Simulation summary

In<sub>3</sub>La<sub>3</sub>Rh<sub>2</sub> (space group P-62m) by r²SCAN → volume 25.7 Å³ per atom
orthorhombic distrontium germanide (space group Pnma) by evGW0 from r²SCAN → least direct gap by evGW0 0.99 eV